bare Cu(110) surface, etch step CH3Cl(g) → CH3 (on 2 Cu) + Cl (on 2 Cu) (CH3Cl breaking its C-Cl bond), 1.08 nm² cell
functional: r²SCAN+rVV10
remark: a structure isn't fully relaxed
q_Bader(Cu, reacting atom) at the TS: 0.17 e
q_Bader(C, reacting atom) at the TS: -0.06 e
q_Bader(Cl, reacting atom) at the TS: -0.46 e